Calculated properties

GGA-PBEsol run on TaAl12 [Im-3], (001) surface, 3.8 Å film finished: density of states within about 0.2 eV of the Fermi energy = 0.727 states/eV per atom
GGA-PBEsol run on ordered Hf0.5Ti0.5C [P4/mmm] finished: density of states within about 0.2 eV of the Fermi energy = 0.151 states/eV per atom, average Fermi velocity = 5.316 10⁵ m/s, shear modulus (VRH average) = 183.1 GPa, E_Hill = 441.1 GPa, C11 = 486.5 GPa, C12 = 151.9 GPa